DFT results

According to DFT-r2SCAN, YbOsB2 (Pnma) has a worst-axis ρ0λ of 312 ×10⁻¹⁶ Ω m².

At the DFT-HSE06 level, C12H17ClN3O6 (Fdd2) shows a calculated band gap of 2.1 eV.

At the DFT-r2SCAN level, LiBaScSe3 (Cmcm) shows an absolute value of eQV_zz/h at the barium nucleus of 12.1 MHz, a position of the highest-frequency peak in the barium NQR spectrum of 6.13 MHz, a principal EFG component Vzz at the Sc site of 0.62 ×10²¹ V/m², an EFG asymmetry parameter η at the Sc site of 0.15, an absolute value of eQV_zz/h at the scandium nucleus of 3.28 MHz and a position of the highest-frequency peak in the scandium NQR spectrum of 0.701 MHz.

According to DFT-HSE06, C9H15GdO12 (Cc) has a calculated band gap of 4.2 eV.